DFT results

[r2SCAN on HSE06 geometries] 2H-AlN, Zn_Al–S_N, charge +1, spin 1/2, about Cs symmetry, nucleus: Al with 4 N at 1.87 to 1.91 Å, 1.91 Å from the atom with the most spin, mean of 2 alike (remark: the isotropic part lacks core polarization): ²⁷Al Fermi contact coupling A_iso = -20.8 MHz, ²⁷Al dipolar hyperfine coupling b (A∥ = a_iso + 2b) = 0.75 MHz
[r2SCAN on HSE06 geometries] alpha-Al2O3 [R-3c], Li on Al's site, charge -1, spin 1/2, about C1 symmetry, nucleus: Al with 6 O at 1.83 to 1.97 Å, 1.87 Å from the atom with the most spin (remark: the isotropic part lacks core polarization): ²⁷Al Fermi contact coupling A_iso = -22.2 MHz, ²⁷Al dipolar hyperfine coupling b (A∥ = a_iso + 2b) = 0.91 MHz
[PBEsol on HSE06 geometries] rutile TiO2 [P42/mnm], Al on Ti's site next to interstitial H, charge -1, spin 1/2, about C1 symmetry, nucleus: Al with 6 O at 1.87 to 1.97 Å, part of the defect, 3.49 Å from the atom with the most spin (remark: the isotropic part lacks core polarization): ²⁷Al Fermi contact coupling A_iso = 0.17 MHz, ²⁷Al dipolar hyperfine coupling b (A∥ = a_iso + 2b) = 0.20 MHz
[DD-PBE0 on HSE06 geometries] HfZrO4 [Pc], Al_Zr–Al_Zr, polar orthorhombic phase, Hf and Zr in alternate (001) planes, charge -1, spin 1/2, about C1 symmetry, nucleus: Al with 6 O at 1.87 to 2.04 Å, part of the defect, 1.87 Å from the atom with the most spin (remark: this charge is never the stable one; the isotropic part lacks core polarization): ²⁷Al Fermi contact coupling A_iso = -28.8 MHz, ²⁷Al dipolar hyperfine coupling b (A∥ = a_iso + 2b) = 1.31 MHz
[DD-PBE0 on HSE06 geometries] cubic Y2O3 [Ia-3], Al on Y's site, charge -1, spin 1/2, on the Y site with 6 O at a mean 2.28 Å, about C1 symmetry, nucleus: Al with 4 O at 1.85 to 1.89 Å, part of the defect, 3.64 Å from the atom with the most spin (remark: the isotropic part lacks core polarization): ²⁷Al Fermi contact coupling A_iso = 18.5 MHz, ²⁷Al dipolar hyperfine coupling b (A∥ = a_iso + 2b) = 0.53 MHz
[DD-PBE0 on HSE06 geometries] MgO [Fm-3m], Al on Mg's site next to a vacancy of Mg, charge +1, spin 1, about C2v symmetry, nucleus: Al with 6 O at 1.91 to 2.05 Å, part of the defect, 3.58 Å from the atom with the most spin (remark: the isotropic part lacks core polarization): ²⁷Al Fermi contact coupling A_iso = -0.63 MHz, ²⁷Al dipolar hyperfine coupling b (A∥ = a_iso + 2b) = 0.22 MHz